HSE06 predicts that the (0001) Hf3ZrIn3 surface in P6_3/m, no. 176 (thickness t = 10.0 Å) has a calculated energy gap of 0.00 eV.

MS2 predicts that Fe6AlIn3Si6 in P1, no. 1 (remark: doubtful: it includes the strain energy of another functional's geometry) has a ΔE_mix vs. P-1 Fe3Al2Si3 and P-1 Fe3In2Si3 of -0.414 meV atom⁻¹.

r²SCAN gives As substituting for Co in L10 CoPt in P4/mmm (1 in 16) (remark: doubtful) a total spin magnetic moment of the cell of 36.74 μ_B.

r²SCAN gives In3Al3P5Sb in Pm a unit-cell edge length a of 5.761 Å, a b of 4.079 Å and a lattice constant c of 12.35 Å.

r²SCAN gives Mg3Ir2RhIn3 in P-62m, no. 189 an E_f of -0.36 eV per atom.

EAM (force field) gives Pt3Cu4 in C2/m, no. 12 a G_Hill of 46.48 GPa, a Young's modulus E in the Hill approximation of 127.8 GPa, a ν_VRH of 0.375, a longitudinal wave velocity of the polycrystalline aggregate of 3.831 km s⁻¹, an aggregate shear-wave velocity V_S of 1.711 km s⁻¹ and a Debye temperature derived from elastic moduli of 247.4 K.

GGA-PBEsol predicts that gadolinium replacing lanthanum in La2PdO2 in I4/mmm, no. 139 (site fraction 1/10) has a ΔE_sub of -0.12 eV.

r²SCAN+rVV10 gives the (110) ordered Hg0.5Zn0.5Te surface in I-42d, no. 122 (thickness t = 13.4 Å) a calculated minimum direct energy gap of 1.235 eV.

optPBE-vdW predicts that the (11-20) surface of RhNi2Te6 in P-31m (10.1 Å film) (remark: doubtful: it includes the strain energy of another functional's geometry) has a specific surface energy of 0.65 J/m².

PET-OMat-S (machine-learned potential) predicts that Ni3AuSb8 in R-3 has a lowest zone-centre optic mode frequency (negative when imaginary) of 67.96 cm⁻¹.

GGA-PBEsol predicts that the (100) Pt5Al surface in C2/m, no. 12 (thickness t = 5.7 Å) has a specific surface energy of 1.88 J/m².

GGA-PBEsol gives the (11-20) ordered Cd0.5Hg0.5S surface in P3m1, no. 156 (thickness t = 8.3 Å) an electron affinity of 4.49 eV.

GGA-PBEsol predicts that a neutral Rh vacancy in LaRh2CoB in P4/mmm (30-atom cell, from the pure elements) has a defect formation enthalpy ΔH_f of 1.01 eV.

r²SCAN gives a neutral Ta vacancy (6-fold site) in HfTa3C2 in P63/mmc (48-atom cell) a D(E) averaged from about 0.4 eV below to about 0.4 eV above E_F of 0.585 states/eV per atom.

GGA-PBEsol gives Co substituting for Cu in Ni2CuIn2 in P-3m1 (1 in 6) (remark: doubtful) a total spin magnetic moment of the cell of 2.519 μ_B.

r²SCAN gives K4SnPbSe2Te2 in Pm, no. 6 a V/N of 40.5 Å³ per atom.

HSE06 gives platinum replacing indium in epsilon-indium(III) sulfide (site fraction 1/12) a calculated width of the largest electronic gap close to E_F of 1.495 eV and a calculated occupied-unoccupied gap of 0.000 eV. When undoped In2S3 (I41/amd) is measured, the band gap is 2.1 eV.

rMS-RPBEl predicts that O substituting for N in LaPdGeN in P4/nmm (1 in 8) (remark: doubtful: it includes the strain energy of another functional's geometry) has a ΔE_sub of -2.35 eV.

r²SCAN predicts that Fe6CoNi3 in P4mm, no. 99 has an E_f of -0.05 eV per atom.

HSE06 gives sulfur replacing bromine in a sheet of rhodium tribromide (site fraction 1/24) (remark: doubtful) an electron affinity of 5.19 eV.

r²SCAN gives Te substituting for Ga in zinc-blende GaAs in F-43m (1 in 27) (remark: doubtful) a ΔE_sub of 3.72 eV.

r²SCAN gives Sc3PdGa2 in P4/mmm, no. 123 a V/N of 18.4 Å³ per atom.

GW (G0W0@PBEsol) predicts that the (10-10) KRhSe2 surface in P-3m1, no. 164 (thickness t = 9.9 Å) has a calculated energy gap of 1.07 eV.

GGA-PBEsol predicts that the (110) Ba5Zn4Ga surface in P4/mmm, no. 123 (thickness t = 11.3 Å) has a D(E) averaged from about 0.2 eV below to about 0.2 eV above E_F of 0.850 states/eV per atom.